Calculated properties

Formula  Case  Functional  Remark  Conduction band energy at the Γ point with respect to the CBM in the pristine host [eV]  Dopant-induced change in the offset of the zone-center conduction valley from the band edge [eV]  Ec(0.81 ΓX) − E_CBM in the undoped host [eV]  Change with doping in the height above the conduction band edge of the valley lying 0.81 of the way from Γ to X [eV]
Fd-3m germanium host with zinc impurities at 3.12% occupancy of the Ge site (1.4×10²¹ cm⁻³)  periodically doped with neutral impurities, r2SCAN cell parameters from before doping, excluding SOC, CB edge read at the L point  TASK on r2SCAN geometries  not checked against measurements  -0.077  0.045  0.439  -0.038
c-Ge (Fd-3m) at a substitutional O doping level of 6.8×10²⁰ cm⁻³ (atomic fraction 1.56%)  periodic array of neutral dopants, at the undoped r2SCAN lattice, site symmetry mm2, no spin-orbit coupling, conduction band edge taken at L  TASK on r2SCAN geometries  not checked against measurements; another form is close in energy, and other methods may prefer it; its carriers are neither clearly free nor bound  -0.077  -0.013  0.439  0.007